Computed values

## TiVO4 (Pmn21), (010) surface, 11.1 Å film
r2SCAN meta-GGA results
calculated band gap E_g: 0.00 eV

## VW₂NbS₈ (Pmm2), Cl substitutional on S (site 3 of 4), on 1 of 16 sublattice sites
r2SCAN+D3(BJ)-ATM results
DOS within ~0.4 eV of E_F: 0.245 states/eV per atom
spin polarization near E_F: -32.19 %

## 1T-hafnium disulfide (P3̄m1), two-dimensional crystal, 3-layer slab
HSE06@PBE results
electron affinity: 4.84 eV

## MoFe (Cmme)
DFT (PBE) results
magnetization M: 1.10 μB per atom